Calculated properties

r2SCAN+rVV10 predicts that monoclinic C₉H₇AgBF₄N₇ (P2₁/m) has a mean atoms-in-molecules (AIM) basin volume for Ag of 20.9 Å3, a mean atoms-in-molecules (AIM) basin volume for B of 1.0 Å3, a mean atoms-in-molecules (AIM) basin volume for C of 8.8 Å3, a mean atoms-in-molecules (AIM) basin volume for N of 12.8 Å3, a mean atoms-in-molecules (AIM) basin volume for H of 5.7 Å3 and a mean atoms-in-molecules (AIM) basin volume for F of 16.1 Å3.
DFT-r2SCAN gives triclinic Li₆CuB₄O₁₀ (P-1) an electron mass 7° off the [1−1−1] direction of 18 m_0 and an electron mass 17° off the [1−11] direction of 22 m_0.
DFT-r2SCAN predicts that Ba2IrAuC (P4/mmm) has an unscreened Drude plasma frequency ħω_p of 4.13 eV, a lowest of the three principal unscreened plasma energies of 2.73 eV, a first (lowest) plasmon energy of 2.82 eV, a width of the transparent region above the plasmon frequency of 0.00 eV, a negative of the ratio of the real to the imaginary part of the permittivity at 633 nm of 0.03 and a percentage of solar radiation absorbed by an opaque slab of 56 %.
r2SCAN+U gives monoclinic Y₂CrTiO₆ (P2₁/c) a site-averaged Cr spin moment (incl. induced contributions) of 3 μB and a site-averaged Ti spin moment (incl. induced contributions) of 1 μB.